DFT results

Task: estimate the DD-PBE0 on HSE06 geometries result for Sr on Hf's site next to interstitial Li in monoclinic HfO2 (P21/c) (charge 0, spin 1/2, about C1 symmetry, nucleus: Hf with 7 O at 1.96 to 2.26 Å, 2.26 Å from the atom with the most spin) (remark: this charge is never the stable one).
Answer: net spin on the atom (in its Voronoi cell) -0.012 electrons

Q: What does r2SCAN on HSE06 geometries give for an oxygen atom occupying a phosphorus lattice site paired with a silicon atom occupying a gallium lattice site in gallium phosphide (charge +1, spin 1/2, about Cs symmetry, nucleus: P with 4 Ga at 2.33 to 2.38 Å, 2.33 Å from the atom with the most spin, mean of 2 alike) (remark: this charge is never the stable one)?
A: The net spin on the atom (in its Voronoi cell) is 0.034 electrons.

Task: estimate the HSE06 result for a manganese atom occupying a silicon lattice site in 3C-silicon carbide (3C polytype, charge 0, spin 3/2, about Cs symmetry, nucleus: Mn with 4 C at 1.97 to 1.99 Å, part of the defect and with the most spin).
Answer: net spin on the atom (in its Voronoi cell) 3.360 electrons, net s spin on the atom (in its PAW sphere) 0.027 electrons, net p spin on the atom (in its PAW sphere) 0.015 electrons and net d spin on the atom (in its PAW sphere) 3.218 electrons

Task: estimate the PBEsol on HSE06 geometries result for Hf on Y's site in cubic Y2O3 (Ia-3) (charge 0, spin 1/2, on the Y site with 6 O at a mean 2.28 Å, about C1 symmetry, nucleus: Y with 6 O at 2.27 to 2.36 Å, 3.82 Å from the atom with the most spin).
Answer: net spin on the atom (in its Voronoi cell) 0.117 electrons

Q: What does HSE06 give for Pt on Si's site next to Se on Si's site in diamond cubic Si (Fd-3m) (charge +1, spin 1/2, about C1 symmetry, nucleus: Si with 4 Si at 2.35 to 2.36 Å, 5.97 Å from the atom with the most spin) (remark: sensitive to the k-mesh)?
A: The net spin on the atom (in its Voronoi cell) is 0.028 electrons, the net s spin on the atom (in its PAW sphere) is 0.003 electrons, the net p spin on the atom (in its PAW sphere) is 0.011 electrons and the net d spin on the atom (in its PAW sphere) is 0.001 electrons.

Q: What does PBEsol on HSE06 geometries give for a fluorine atom occupying an oxygen lattice site paired with a titanium atom occupying a hafnium lattice site in zircon-type hafnium silicate (charge -1, spin 1, about Cs symmetry, nucleus: Si with 4 O at 1.61 to 1.64 Å, 3.61 Å from the atom with the most spin)?
A: The net spin on the atom (in its Voronoi cell) is 0.004 electrons.

Q: What does HSE06 give for Be on Ga's site next to a vacancy of As in zinc-blende GaAs (F-43m) (charge +1, spin 1/2, about Cs symmetry, nucleus: Ga with 4 As at 2.45 to 2.48 Å, 4.04 Å from the atom with the most spin, mean of 2 alike) (remark: this charge is never the stable one)?
A: The net spin on the atom (in its Voronoi cell) is 0.017 electrons, the net s spin on the atom (in its PAW sphere) is 0.004 electrons, the net p spin on the atom (in its PAW sphere) is 0.009 electrons and the net d spin on the atom (in its PAW sphere) is 0.002 electrons.

Q: What does r2SCAN on HSE06 geometries give for a manganese atom occupying a gallium lattice site paired with a nitrogen-site vacancy in gallium nitride (charge -1, spin 2, about C1 symmetry, nucleus: Mn with 3 N at 2.10 to 2.14 Å, part of the defect and with the most spin) (remark: may be spin-contaminated)?
A: The net spin on the atom (in its Voronoi cell) is 4.123 electrons.

Task: estimate the DD-PBE0 on HSE06 geometries result for Hf on Al's site next to Hf on Al's site in theta-Al2O3 (C2/m) (charge +1, spin 1/2, on the Al site with 6 O at a mean 1.93 Å and the Al site with 6 O at a mean 1.93 Å, about Cs symmetry, nucleus: Al with 4 O at 1.74 to 1.78 Å, 3.28 Å from the atom with the most spin, mean of 2 alike).
Answer: net spin on the atom (in its Voronoi cell) 0.002 electrons

Q: What does r2SCAN on HSE06 geometries give for a zirconium atom occupying a lanthanum lattice site paired with the oxygen self-interstitial in A-lanthana (charge 0, spin 1/2, about Cs symmetry, nucleus: La with 8 O at 2.38 to 2.98 Å, 2.98 Å from the atom with the most spin, mean of 2 alike) (remark: this charge is never the stable one)?
A: The net spin on the atom (in its Voronoi cell) is -0.008 electrons.

Q: What does r2SCAN on HSE06 geometries give for a fluorine atom occupying an oxygen lattice site paired with a gallium atom occupying a hafnium lattice site in ordered Hf0.5Zr0.5O2 (Pc) (polar orthorhombic phase, Hf and Zr in alternate (001) planes, charge -1, spin 1/2, on the O site with 2 Hf and 1 Zr at a mean 2.11 Å, about C1 symmetry, nucleus: F with 1 Hf at 2.07 Å and 1 Zr at 2.20 Å, part of the defect, 2.54 Å from the atom with the most spin) (remark: this charge is never the stable one)?
A: The net spin on the atom (in its Voronoi cell) is 0.037 electrons.

Task: estimate the PBEsol on HSE06 geometries result for a vanadium atom occupying a zirconium lattice site in baddeleyite (zirconium dioxide) (charge +2, spin 1/2, about C1 symmetry, nucleus: Zr with 7 O at 2.03 to 2.23 Å, 2.22 Å from the atom with the most spin) (remark: a lower, rearranged state exists).
Answer: net spin on the atom (in its Voronoi cell) -0.009 electrons

Q: What does DD-PBE0 on HSE06 geometries give for a nickel atom occupying a titanium lattice site in tetragonal STO (I4/mcm) (charge -2, spin 1, about C4h symmetry, nucleus: Ti with 6 O at 1.82 to 2.05 Å, 3.85 Å from the atom with the most spin, mean of 6 alike) (remark: some of the distortion may be the host's own)?
A: The net spin on the atom (in its Voronoi cell) is 0.011 electrons.

Q: What does r2SCAN on HSE06 geometries give for interstitial Ag in β-Si3N4 (P63/m) (charge 0, spin 1/2, about C3h symmetry, nucleus: Ag with 9 N at 2.53 to 2.86 Å and 3 Si at 2.71 Å, part of the defect and with the most spin)?
A: The net spin on the atom (in its Voronoi cell) is 0.414 electrons.

Q: What does PBEsol on HSE06 geometries give for a tin atom occupying a silicon lattice site paired with interstitial lithium in alpha-quartz silica (charge 0, spin 1/2, about C1 symmetry, nucleus: Sn with 4 O at 1.96 to 2.11 Å, part of the defect and with the most spin)?
A: The net spin on the atom (in its Voronoi cell) is 0.428 electrons.

Q: What does r2SCAN on HSE06 geometries give for a sulfur atom occupying a nitrogen lattice site paired with a zirconium atom occupying an aluminum lattice site in aluminum nitride (charge 0, spin 1, about C3v symmetry, nucleus: Al with 4 N at 1.83 to 1.91 Å, 3.2 Å from the atom with the most spin, mean of 6 alike)?
A: The net spin on the atom (in its Voronoi cell) is 0.022 electrons.